Simulation summary

Ni2O(PO4) (space group Pnma); r²SCAN; bulk modulus: 159 GPa